DFT results

Within WC, MoSi2-type Pd2Hf is found to have a density of states N(E) averaged over approximately E_F ± 0.4 eV of 0.551 states/eV per atom.